| crystal | space group | method | conduction-band effective mass [m0] |
|---|---|---|---|
| DyHIBr | R3m | r2SCAN+rVV10 | 0.94 |
| monoclinic sodium tetratungstate (Na2W4O13) | C2/m, monoclinic | r²SCAN | 0.77 |
| Na3Ce2PuS6 | C2/m | r²SCAN | 41.00 |
| Hg2O(NO3) | P21/c | r2SCAN+rVV10 | 0.77 |